Simulation summary

We ran r²SCAN on Gd,Ga-codoped polar orthorhombic (Pca2_1) ZrO2 with Gd on 3.12% and Ga on 3.12% of the cation sites and compensating vacancies on 1.56% of the O sites (cell and ions relaxed to zero stress, single Zr30GdGaO63 SQS cell, single-domain state, 1 along the long axis, 3 along P measured from the fluorite phase) (remark: not checked against measurements) and found that its C44 is 73 GPa, its C55 is 66 GPa and its C66 is 104 GPa. When polar orthorhombic (Pca21) ZrO2 with Ga on 3.12% of the cation sites and Ta on 3.12% of the cation sites (cell and ions relaxed to zero stress, single Zr30GaTaO64 SQS cell, single-domain state, 1 along the long axis, 3 along P measured from the fluorite phase) is calculated with HSE06 (remark: not checked against measurements), the C44 is 85 GPa, the C55 is 75 GPa and the C66 is 114 GPa. When polar orthorhombic (Pca21) ZrO2 ((111) film at -1% biaxial strain, single domain, axis 1 the long one and 3 along the polarization as counted from fluorite) is calculated with r²SCAN+rVV10 (remark: not checked against measurements), the C44 is 90 GPa, the C55 is 96 GPa and the C66 is 133 GPa. When polar orthorhombic (Pca21) HfO2 with Y on 6.25% of the cation sites and compensating vacancies on 1.56% of the O sites, with the dopants filling adjacent cation planes in turn, normal to the polar phase's c axis (stress-free, Hf30Y2O63 cell, single domain, axis 1 the long one and 3 along the polarization as counted from fluorite) is calculated with HSE06 (remark: not checked against measurements), the C44 is 92 GPa, the C55 is 82 GPa and the C66 is 123 GPa. We ran r²SCAN on the polar Pca2₁ phase of HfO2 with 6.25 cat.% Gd and compensating vacancies on 1.56% of O sites ((001) film with ε_xx = ε_yy = 0% in the film plane, one quasirandom Hf30Gd2O63 supercell, monodomain, index 1 for the long axis, index 3 for the polarization direction relative to fluorite) (remark: not checked against measurements) and found that its C44 is 90 GPa, its C55 is 80 GPa and its C66 is 119 GPa. We ran PBEsol on the polar Pca2₁ phase of ZrO2 with 3.12 cat.% Ca and compensating vacancies on 1.56% of O sites ((111) film with ε_xx = ε_yy = +1% in the film plane, one quasirandom Zr31CaO63 supercell, monodomain, index 1 for the long axis, index 3 for the polarization direction relative to fluorite) (remark: not checked against measurements) and found that its C44 is 74 GPa, its C55 is 69 GPa and its C66 is 101 GPa. We ran r²SCAN+rVV10 on polar orthorhombic (Pca21) Hf0.5Zr0.5O2 with Ge on 3.12% of the cation sites and Ti on 3.12% of the cation sites (cell and ions relaxed to zero stress, single Hf15Zr15GeTiO64 SQS cell, single-domain state, 1 along the long axis, 3 along P measured from the fluorite phase) (remark: not checked against measurements) and found that its C44 is 86 GPa, its C55 is 78 GPa and its C66 is 120 GPa. We ran PBEsol on the polar Pca2₁ phase of Hf0.5Zr0.5O2 with 3.12 cat.% Mg and compensating vacancies on 1.56% of O sites ((111) film with ε_xx = ε_yy = +3% in the film plane, one quasirandom Zr16Hf15MgO63 supercell, monodomain, index 1 for the long axis, index 3 for the polarization direction relative to fluorite) (remark: not checked against measurements) and found that its C44 is 64 GPa, its C55 is 36 GPa and its C66 is 78 GPa.